DFT results

At the DFT-PBEsol level, SnZrBa2O6 (I4/m) shows a bulk modulus B of 159 GPa.

At the HSEsol level, PdMn7 (Im-3m) shows a bulk modulus B of 85 GPa.

At the PET-OMAD-S (machine-learned potential) level, Cs2GeCl2I2 (I4/mmm) shows a bulk modulus B of 15 GPa.

According to DFT-PBEsol, Nb2Mo3 (R-3m) has a bulk modulus B of 240 GPa.

At the DFT-PBEsol level, InBiLaS4Cl (Cm) shows a bulk modulus B of 51 GPa.

According to DFT-PBEsol, ordered In0.2Ga0.8Bi (I-4m2) has a bulk modulus B of 40 GPa.

According to PET-MAD-S 1.6 (machine-learned potential), MgHg2Zn2S5 (R3m) has a bulk modulus B of 62 GPa.

According to DFT-PBEsol, damiaoite (In2Pt) has a bulk modulus B of 110 GPa.